WC (Fm-3m): calculated and measured properties

Band gap
- calculated, r2SCAN+D3(BJ)-ATM+SOC: 0.00 eV
- calculated, r2SCAN-L: 0.00 eV
- calculated, MS1: 0.00 eV
- calculated, LAK: 0.00 eV
- calculated, DFT-PBE: 0.00 eV
- calculated, revPBE: 0.00 eV
- calculated, DFT-r2SCAN: 0.00 eV
- calculated, WC: 0.00 eV
- calculated, r2SCAN+SOC: 0.00 eV
- calculated, DFT-HSE06: 0.00 eV
- calculated, r2SCAN+rVV10: 0.00 eV
- calculated, optB88-vdW: 0.00 eV
- calculated, DFT (LDA): 0.00 eV
- calculated, DFT-PBEsol: 0.00 eV
- lab: 0 eV (cubic, a metal, no gap)

Lattice constant a
- calculated, DFT-r2SCAN: 4.365 Å
- calculated, DFT-PBEsol: 4.347 Å
- calculated, DFT-PBE: 4.384 Å
- lab: 4.252 Å (β, B1 (rock-salt), single-phase cubic)
- lab: 4.266 Å (γ, cubic B1)
- lab: 4.22 Å (cubic, powder, X-ray diffraction)
- lab: 4.25 Å (β, B1 (rock-salt), spark-prepared under oil)